gaseous FeF2(CO)3⁻, doublet, anion of: tricarbonyldifluoroiron by ωB97X-D3(BJ) (remark: a ground state's spin is unsure) => lowest CO ligand spin population (Hirshfeld) -0.03, maximum Hirshfeld spin population on a single CO ligand 0.01
WC (P-6m2), vacancy-assisted Si migration, substitutional on the W site, paired with a W vacancy, chemical potentials limited by the elemental phases or spontaneous vacancy formation, competing compounds neglected by r2SCAN meta-GGA (remark: this method missed its lab check; diffusion in real samples may be far faster) => W-rich activation energy for diffusion via equilibrium vacancies 9.00 eV, C-rich activation energy for diffusion via equilibrium vacancies 8.54 eV
W atom at the Σ3 twist boundary on the (110) plane of bcc Mo, solute concentration at the boundary of 1 atom/0.84 nm² by r2SCAN meta-GGA (remark: this method missed its lab check) => segregation energy at the most stable site, relative to a substitutional site in bulk Mo (negative = favorable segregation) 0.01 eV
Ru(0001) with one hcp-bound O atom per four top-layer Ru atoms (2×2 periodicity), surface Ru atom (bonded to O and 9 Ru, and to O of the adsorbate; 1.1 Å below the adsorbate-free surface's top heavy atom; one of 2 alike) beside intact adsorbed hexafluoroacetylacetone (enol), adsorbate coverage of 0.99 per nm² by PBEsol ΔSCF on r2SCAN+rVV10 geometries (remark: its lab check passed, but had no case like this) => Ru 3d5/2 BE (vs. EF, one-point calibration to experiment) 280.21 eV, Ru 3d5/2 BE shift from the substrate signal 0.22 eV
gas-phase dissociative ionization e⁻ + GaMeBr → GaBr + CH3⁺ + 2 e⁻ by CCSD(T)//ωB97X-D3(BJ) (remark: not checked against measurements) => reaction threshold energy from thermochemistry at 0 K 10.64 eV
a-Si3N4 with 4.3 NH2/nm² and 4.3 NH/nm², reaction C3H7Cl2Si* + H2O → C3H8Cl2OSi + H* at a full inhibitor layer of trichloro(propyl)silane (bound by Si(nPr)Cl3 + H* → SiC3H7Cl2* + HCl; 2.6 per nm²), A = 1.16 nm² per cell by optB88-vdW//r2SCAN+rVV10 (remark: r2SCAN+rVV10 missed its lab check on layers' densities and losses; its edge-sharing tetrahedra may be unusually reactive; one patch of a glass that a learned potential made; the slab has a lower form) => ΔEr for forming the adsorbed products from the non-interacting reactants -0.63 eV, ΔEr for non-interacting reactants going to non-interacting products 0.39 eV, energy cost of desorbing the volatile by-product 1.02 eV
single gas-phase pair of neutral He and Sc atoms, for the lowest state found, signed by the polarity of the scandium end by scalar-relativistic r2SCAN => dipole moment at a separation of 2 Å -1.76 D, dipole moment at a separation of 2.2 Å -1.67 D, dipole moment at a separation of 2.4 Å -1.46 D, dipole moment at a separation of 2.6 Å -1.22 D, dipole moment at a separation of 2.8 Å -0.98 D, dipole moment at a separation of 3 Å -0.76 D
ZnO:Al (P63mc, [Al] = 2.6×10²¹ cm⁻³, 6.25% of Zn sites), periodic dopants in charge state q = 0, undoped lattice parameters from r2SCAN, w/o SOC by r2SCAN meta-GGA (remark: not checked against measurements) => Fermi energy measured from the bottom of the conduction band for rigid filling of the undoped host bands with as many electrons 1.769 eV, DOS(EF) of the pristine host under equivalent rigid-band electron doping 3.3e+21 per eV per cm³
gaseous SnHEt, name: ethylhydridotin by CCSD(T)//ωB97X-D3(BJ) (remark: not checked against measurements) => vertical ionization energy 8.29 eV, adiabatic ionization potential 7.95 eV, electron affinity at the fixed neutral geometry 0.92 eV, adiabatic electron affinity 1.00 eV, vertical electron detachment energy of the anion 1.00 eV
gas-phase ion-pair formation e⁻ + NEtMe → CH3CH2NCH2⁺ + H⁻ + e⁻, parent molecule: ethylmethylaminyl radical by r2SCAN-D4//ωB97X-D3(BJ) (remark: not checked against measurements) => reaction threshold energy from thermochemistry at 0 K 9.55 eV
gas-phase oxidative addition of HCl to W(CO)5 to form WHCl(CO)5 by ωB97X-D3(BJ) => Hirshfeld charge of W in the first reactant 0.13 e, length of the reacting Cl–H bond in the second reactant 1.28 Å, second-reactant Mayer bond order for the Cl–H bond that undergoes reaction 0.99, Hirshfeld charge on Cl in the second reactant -0.13 e
low-density a-InGaZnO4 model with ρ = 5.53 g·cm⁻³, Ga atom (bonded to 4 O at 1.79 to 1.89 Å), pristine structure from quench run 6 by r2SCAN meta-GGA (remark: such values missed their lab check; a learned potential made the glass) => ⁷¹Ga C_Q -20.4 MHz, EFG asymmetry parameter η 0.14
baddeleyite-type HfO2, F(i)-F(O) complex, charge -1, spin 1/2, on the O site with 3 Hf at a mean 2.08 Å, about C1 symmetry, nucleus: F with 3 Hf at 2.19 to 2.65 Å, 1 F at 2.23 Å and 3 O at 2.35 to 2.47 Å, part of the defect, 2.65 Å from the atom with the most spin by HSE06 hybrid DFT (remark: in a test radical the isotropic part was over 25% off the all-electron value) => principal fluorine-19 hyperfine coupling closest to zero 23.5 MHz, principal value of A(¹⁹F) with the second-largest magnitude 24.5 MHz, principal fluorine-19 hyperfine coupling of greatest magnitude 32.1 MHz, core contribution to the ¹⁹F Fermi-contact hyperfine coupling -0.51 MHz
near-interface Si dangling bond with two O and one Si back-bonds at SiO2 on Si(001) (model 2), 0.9 Å into the amorphous SiO2 from interface 1, total charge 0, reaction: Si• + H2 → Si-H + H by HSE06 hybrid DFT (remark: one path at one site in one model; an end point may not be fully relaxed; this method missed its lab check) => forward activation energy 0.87 eV, activation energy for the reverse reaction, Ea,r 0.06 eV, reaction energy (negative = exothermic) 0.81 eV
gas-phase reaction InI3 → InI2 + I by a collision-limit estimate on CCSD(T)//PBE0-D3(BJ) (remark: not checked against measurements) => upper bound on log10(k∞/s⁻¹) at 200 °C -10.0, upper bound on log10(k∞/s⁻¹) at 300 °C -5.2, upper bound on log10(k∞/s⁻¹) at 400 °C -1.9
Al7BN8 (Cm), Ga on Al's site, an ordered alloy, on the 4b site with 4 N neighbours at a mean 1.90 Å, in the growth that favours it most, with chemical potentials relative to the elements of 0 eV for Ga and -1.96 eV for Al by r2SCAN with HSE06 band edges (remark: the host itself is unstable; the chemical potentials are unsure; the defect may not keep this charge in a larger cell; an unsure finite-size correction; not checked against measurements) => defect formation energy ΔHD,q (q = +3, EF = EV) -1.30 eV
third transition state in the aqueous cleavage of the Si-O bond of Si(OH)3-OSiH3 (a cluster model of SiO2) by water (helped by HF), 3 further explicit waters, etchant at 1 mol/L, associative path; at this point: H transfer by B3LYP-D4/C-PCM => silicon–oxygen separation along the bond to the leaving group 1.874 Å, abs(ν_imag) 575 cm-1
corundum (Al2O3), H(i)-Mg(Al) complex, charge 0, C1 symmetry, local vibrational mode: the 2nd highest of 3, a bend or wag of H across its bond to O by r2SCAN meta-GGA => deuterium isotopic shift Δν in the harmonic approximation (D substituted for the defect H) -373.8 cm-1, ν(H)/ν(D) (harmonic, H → D at the defect) 1.378
bare W(110) slab, reaction MoOF4 → MoOF3* + F* at a full inhibitor layer of acetylacetone (enol) (bound by Hacac → C5H7O2* + ½ H2; 2.7 per nm²), A = 1.48 nm² per cell by optB88-vdW//r2SCAN+rVV10 (remark: not checked against measurements; other bonds change too) => saddle-point energy relative to the isolated reactants -0.78 eV, increase in TS energy caused by the inhibitor, relative to the uninhibited surface, each at its best site 2.77 eV, ΔEr for forming the adsorbed products from the non-interacting reactants -1.80 eV
Rh(C2H4)2(acac) adsorbed on Rh(111) precovered with 23.5 B per nm², 1.57 nm² cell, acac: acetylacetonate by r2SCAN+rVV10//rev-vdW-DF2 (remark: the same calculation in rev-vdW-DF2 missed its lab check on clean surfaces; an adsorbed state may be short-lived; the layer has a lower arrangement that the search missed; the search may have missed a lower arrangement of the layer; the slab's lower magnetic state isn't used) => binding energy to the surface (negative if bound) -2.17 eV
a-InZnO (In:Zn = 1:3), In atom (bonded to 4 O and 1 H; to 5 O without the defect; 1.94 Å from the defect) at an O vacancy holding one H (charge -1; as H on metal; the missing O was bonded to 1 In and 3 Zn; nearest metals Zn at 1.9 Å, Zn at 2.0 Å, Zn at 2.1 Å, In at 2.1 Å and Zn at 3.0 Å) by LAK on r2SCAN geometries (remark: such values missed their lab check, which had only other elements; a learned potential made the glass; it may ionize in a larger cell; metals trap two of the electrons, and in HSE06 such forms are almost never as stable as charge +1) => QCC C_Q for In-115 -132 MHz
AlN, C(N) center by r2SCAN with HSE06 band edges (remark: a further charge may be stable; this method missed its lab check) => minimum stable charge state -1 e
InP (F-43m), C_In at the ISF on the (111) plane, defect charge of +1 by HSE06 on r2SCAN geometries (VASP) (remark: not checked against measurements; uncertain by about 0.005 eV from the potential step across the fault) => dopant segregation energy at the site closest to the fault plane, taken from the side of the polar fault with the lower dopant energy, negative values meaning segregation is favored 0.018 eV, minimum segregation energy over sites near the planar fault, for the side of the polar fault on which the defect has the lower energy, negative if bound to the fault -0.030 eV
otherwise H-terminated Si(001)-2×1, band of the bend of GeH bonded to Ge and Si (the higher in wavenumber of 2 such; one mode per cell) at the reacting site after the step GeH3* → GeH* + H2(g) (at the two atoms of one dimer (Ge-GeH3 and Ge-H)), in-plane cell area of 2.4 nm² by rev-vdW-DF2 (remark: not checked against measurements; the product may have lower forms) => IR intensity per cell with the field normal to the surface 1.2 km/mol